Calculated properties

According to LDA, orthorhombic YBiO2Cl2 (Pmm2, No. 25) ((3+3) SL) has a ΔHf of -2.5 eV per atom.
According to GGA-PBEsol, In4P2SbAs (Pmm2) (2 + 2 superlattice) has a ΔHf of -0.1 eV per atom.
At the GGA-PBE level, monoclinic Ag-Cu-Pd-Sn compound AgCuPdSn (Pm, No. 6) (remark: doubtful: it includes the strain energy of another functional's geometry) shows a ΔHf of -0.1 eV per atom.
According to LDA, Ga4PAsBiSb (Cm) (1 + 1 superlattice) (remark: doubtful: it includes the strain energy of another functional's geometry) has a ΔHf of -0.1 eV per atom.
At the PET-OMat-S (machine-learned potential) level, Hf2Zr2CN3 (Cm) (4 + 4 superlattice) shows a ΔHf of -1.6 eV per atom.
According to PBE+D3(BJ), trigonal Zn2PI (P3m1, No. 156) has a ΔHf of -0.3 eV per atom.
At the r²SCAN level, hexagonal TiSi2C3 (P6_3mc, No. 186) shows a ΔHf of -0.3 eV per atom.
According to GGA-PBE, trigonal yttrium aluminum nitride (Y2AlN3) (P-3m1, No. 164) has a ΔHf of -1.4 eV per atom.
According to GGA-PBE, A15 Mo3Al has a ΔHf of -0.2 eV per atom.
According to GGA-PBE, In2Al2P2BiSb (Pc) (2 + 2 superlattice) has a ΔHf of -0.1 eV per atom.
According to GGA-PBE, tetragonal aluminum indium gallium antimonide (AlInGa2Sb4) (P-4m2, No. 115) ((2+2) SL) has a ΔHf of -0.1 eV per atom.
At the GGA-PBEsol level, orthorhombic strontium gallium silicide (SrGaSi) (Pmna, No. 53) ((2+2) SL) shows a ΔHf of -0.4 eV per atom.
According to MACE-MPA-0 (machine-learned potential), trigonal strontium cadmium arsenide (SrCd2As2) (P-3m1, No. 164) has a ΔHf of -0.6 eV per atom.
At the r²SCAN level, PtRuNi2Si2Ge2 (Pm) (1 + 1 superlattice) (remark: doubtful: it includes the strain energy of another functional's geometry) shows a ΔHf of -0.4 eV per atom.
According to vdW-DF-C09, NbW2 (Fmmm) has a ΔHf of -0.1 eV per atom.
At the GGA-PBEsol level, monoclinic palladium nickel selenide (PdNiSe4) (P2/m, No. 10) shows a ΔHf of -0.3 eV per atom.
At the r²SCAN level, rhombohedral cobalt ruthenium oxide (CoRuO3) (R3c, No. 161) (remark: not the ground state; doubtful: it includes the strain energy of another functional's geometry) shows a ΔHf of -1.1 eV per atom.
At the rev-vdW-DF2 level, a sheet of PbHgTe2 shows a ΔHf of 0.0 eV per atom.
At the GGA-PBE level, AlInGa2N2As2 (Pc) (2 + 2 superlattice) shows a ΔHf of -0.2 eV per atom.
According to GGA-PBE, Bi2ScAlO6 (R3) (1 + 1 superlattice) (remark: doubtful: it includes the strain energy of another functional's geometry) has a ΔHf of -2.2 eV per atom.
According to r²SCAN, Ta2Mo2CN (P2/m) has a ΔHf of -0.5 eV per atom.
At the GGA-PBEsol level, monoclinic BaPBr (Cc, No. 9) shows a ΔHf of -1.0 eV per atom.
According to GGA-PBE, tetragonal vanadium chromium sulfide (VCrS4) (I-4, No. 82) ((1+1) SL) has a ΔHf of -0.5 eV per atom.
At the r²SCAN level, monoclinic Hf2TiSnC2O2 (Pm, No. 6) ((2+2) SL) shows a ΔHf of -1.5 eV per atom.
According to MACE-MPA-0 (machine-learned potential), tetragonal hafnium carbide (Hf2C) (P4_2/mnm, No. 136) has a ΔHf of -0.7 eV per atom.
At the PET-OMat-S (machine-learned potential) level, a nanosheet of vanadium(IV) sulfide (VS2) (remark: doubtful: it includes the strain energy of another functional's geometry) shows a ΔHf of -0.9 eV per atom.
According to BLYP, Ru2ZnGe (P4/mmm) has a ΔHf of 0.0 eV per atom.
According to GGA-PBE, ZrTiTa2W2 (Pmna) (2 + 2 superlattice) (remark: doubtful: it includes the strain energy of another functional's geometry) has a ΔHf of 0.2 eV per atom.
According to r²SCAN+rVV10, hexagonal Ni2SeS (P-6m2, No. 187) ((1+1) SL) (remark: doubtful: it includes the strain energy of another functional's geometry) has a ΔHf of -0.3 eV per atom.
According to rSCAN, PdPtGeSi (Pm) (1 + 1 superlattice) (remark: doubtful: it includes the strain energy of another functional's geometry) has a ΔHf of -0.5 eV per atom.
According to SevenNet-l3i5 (machine-learned potential), rhombohedral potassium lithium tantalum oxide (KLiTa2O6) (R3, No. 146) has a ΔHf of -2.6 eV per atom.
At the r²SCAN level, TaVNb2As2P2 (Pmm2) (1 + 1 superlattice) (remark: doubtful: it includes the strain energy of another functional's geometry) shows a ΔHf of -0.8 eV per atom.